DFT results

transition state of the gas-phase reaction Hf(MeCp)2(CH3)2 + SiH3NHSiH3 → Hf(N(SiH3)2)(MeCp)2(CH3) + CH4, singlet path; second reactant: a molecular model of an imide bridge; surface modeled: silicon nitride by ωB97X-D3(BJ) => imag. freq. (abs. value) 1096 1/cm, d(Hf–H) of the additional bond between the reactants 2.15 Å, Hf–H Mayer BO (additional inter-reactant bond) 0.19, Hirshfeld partial charge summed over the first reactant's atoms 0.13 e
bare anatase TiO2(101), ordered monolayer of the carboxylic acid C3H6O2 (R-COOH → RCOO* + H*, R = ethyl, H* on a surface anion), 5.17 molecules per nm², 2 per cell by rev-vdW-DF2 (remark: this kind of calculation missed its lab check; protons moved, so the layer isn't quite the equation's product) => monolayer thickness (top atom of the uncoated surface to top atom of the molecules, excluding H) 4.8 Å
AlN (P63mc), ordered alloy with B on 1 of 8 Al sites, wurtzite structure, neutral Al7BN8 cell of symmetry P3m1, in tension along [0001], other stresses relaxed by r2SCAN (remark: past the peak, where the crystal may have given way) => lateral strain in the [2-1-10] direction at 9.1% elongation -1.4 %
GaN (wurtzite), Mg content 8.33% and Zr content 8.33% of cation sites, (0001) film at -2% biaxial strain, one quasi-random Ga40Mg4Zr4N48 cell by r2SCAN+rVV10 (remark: not checked against measurements) => thickness-mode electromechanical coupling coefficient kt² 2.2 %
bare CoSi2(111), ending in a Si-Co-Si trilayer, C atom (in C5MoO5; bonded to O and Mo; one of 5 alike) of reacted Mo(CO)6 (split into C5MoO5 (on Co and Si) and CO (on Co)), coverage 0.91 per nm² by RPBE ΔSCF on r2SCAN+rVV10 geometries (remark: not checked against measurements; other products may be lower) => chemical shift ΔEb of the C 1s photoelectron line after adding the work function of the surface without adsorbates, taking C attached to O and Mo in gas-phase Mo hexacarbonyl as zero -2.14 eV
N solute at the Σ13(431)[-111] symmetric tilt grain boundary of fcc Cu, 1.02 solute atoms per nm² by PBEsol (remark: the same calculation in r2SCAN missed its lab check) => lowest segregation energy E_seg,min with respect to the most stable solute site in bulk Cu (negative if bound) -0.77 eV
amorphous indium gallium zinc oxide with an atomic ratio of In:Ga:Zn = 1:1:2, O atom (bonded to 2 Ga and 1 Zn at 1.86 to 2.01 Å), defect-free, quenched sample 3 by r2SCAN with semicore states (remark: such values missed their lab check; a learned potential made the glass) => ¹⁷O NMR quadrupolar coupling parameter C_Q 4.65 MHz
rhombohedral indium gallium zinc oxide (R3m, rhombohedral), B dopant on a Ga site (B(Ga)), ordered model, charge +2, B relaxed off the site, no free-carrier scattering, 1e20 defects/cm³ by HSE06 (partly with r2SCAN force constants) + T-matrix and Boltzmann transport (remark: the same calculation in r2SCAN missed its lab check on dopants that give free carriers; the defect's scattering is probably a little low; the real, disordered material conducts heat much less well) => in-plane (⊥ c) lattice thermal conductivity at room temperature 17.0 W/(m·K), lattice thermal conductivity along the c axis at room temperature 14.1 W/(m·K)